Computed values

compound & space group & case & theory & density of states within about 0.4 eV of the Fermi level [states/eV per atom] \\
\hline
Ta3W5 & Im-3m & V substituting for Ta, 1 in 12 & hybrid DFT (HSE06) & 0.476 \\
Ti$_{2}$Pt$_{2}$NiCuAl$_{2}$ & P-4m2, no. 115 & gallium dopant on a nickel site, sublattice concentration 1/4 & hybrid DFT (HSE06) & 0.345 \\